Calculated properties

At the SevenNet-0 (machine-learned potential) level, Cs$_5$AuSOSe in P4mm (remark: doubtful: the cell and its end members may not have kept one structure) shows an excess enthalpy over a mechanical mixture of P4/mmm Cs$_5$AuO$_2$Se and P4/mmm Cs$_5$AuS$_2$Se of 21.90 meV atom⁻¹.